{"compound": "Zr2WReS8", "space_group": "#25", "method": "vdW-DF3-opt2", "cell volume per atom [Å³ per atom]": 19.6}
{"compound": "InGa2B2Bi5", "space_group": "R3m", "system": "+1.2% biaxial strain in the (0001) plane", "method": "DFT-PBEsol", "cell volume per atom [Å³ per atom]": 28.7}
{"compound": "RhCu7", "space_group": "#187", "system": "P = 10 GPa", "method": "GFN1-xTB (tight binding)", "cell volume per atom [Å³ per atom]": 13.7}
{"compound": "Tl2Ti2O7", "space_group": "#12", "method": "DFT-PBEsol", "cell volume per atom [Å³ per atom]": 14.6}
{"compound": "CdRhH6", "space_group": "#148", "method": "SevenNet-0 (machine-learned potential)", "remark": "doubtful: it relaxed to a cell whose proportions differ from the given one's by over 8%", "cell volume per atom [Å³ per atom]": 8.6}
{"compound": "Mn5Rh", "space_group": "#38", "method": "SevenNet-0 (machine-learned potential)", "cell volume per atom [Å³ per atom]": 11.6}
{"compound": "HfV3O6", "space_group": "R-3", "system": "-2.4% biaxial strain in the (0001) plane", "method": "PET-MAD-S 1.6 (machine-learned potential)", "cell volume per atom [Å³ per atom]": 11.7}
{"compound": "YbI2", "space_group": "#58", "method": "MS2", "cell volume per atom [Å³ per atom]": 40.1}